Computed values

According to rev-vdW-DF2, an ordered monolayer of the carboxylic acid C13H26O2 (R-COOH → RCOO* + H*, R = dodecyl, H* on a surface anion) on clean anatase TiO2(101) surface (areal density 5.17 nm⁻², 2-molecule supercell) (remark: this kind of calculation missed its lab check) has a film thickness from the topmost atom of the uncoated substrate to the topmost atom of the monolayer, ignoring hydrogen of 16.6 Å. At the optB88-vdW//rev-vdW-DF2 level, an adlayer of CN on Cu(111) (0.9 nm² cell) shows a Ē_f per adsorbate (θ = 1.1 nm⁻², zero of energy: CH4(g), NH3(g), H2(g)) of 2.61 eV, a Ē_f per adsorbate (θ = 4.4 nm⁻², zero of energy: CH4(g), NH3(g), H2(g)) of 2.69 eV, a Ē_f per adsorbate (θ = 5.5 nm⁻², zero of energy: CH4(g), NH3(g), H2(g)) of 2.73 eV, a Ē_f per adsorbate (θ = 8.9 nm⁻², zero of energy: CH4(g), NH3(g), H2(g)) of 2.91 eV and a Ē_f per adsorbate (θ = 10.0 nm⁻², zero of energy: CH4(g), NH3(g), H2(g)) of 3.06 eV.